First-principles data

[DFT (r2SCAN)] low-density amorphous structure of InGaZnO4 at 4.75 grams per cubic centimetre, O atom (bonded to 3 In and 1 Ga; 3.10 Å from the defect) at an O vacancy holding one H (charge +1; as H on metal; the missing O was bonded to 1 In, 1 Ga and 1 Zn; nearest metals In at 2.0 Å, Zn at 2.0 Å, Ga at 3.4 Å, In at 3.6 Å and Zn at 4.1 Å) (remark: such values missed their lab check; a learned potential made the glass): quadrupole coupling C_Q of ¹⁷O = -3.82 MHz, field-gradient asymmetry η = 0.54